{"compound": "orthorhombic CrZn3As2Cl2", "space_group": "Cmm2", "system": "v(As)[0], 32-atom cell, from the pure elements", "method": "SevenNet-l3i5 (machine-learned potential)", "remark": "doubtful: it relaxed to a cell whose proportions differ from the given one's by over 8%", "formation energy [eV]": 0.8}
{"compound": "monoclinic ordered Cd0.6Zn0.4S", "space_group": "Cm", "method": "DFT-PBEsol", "volume [Å³/atom]": 22}
{"compound": "AuCuSn8", "space_group": "C222", "system": "Fe substituting for Cu, 1 in 4", "method": "DFT-PBE", "lattice constant a [Å]": 6.500, "lattice constant b [Å]": 12.04, "lattice constant c [Å]": 6.463, "mean distance from the doped site to its 8 nearest neighbours [Å]": 2.705, "change in volume per atom [%]": -1.039}
{"compound": "zirconium disulphide", "system": "nanosheet", "method": "PW91", "computed widest gap near the Fermi level [eV]": 1.063, "computed gap between filled and empty levels [eV]": 1.063}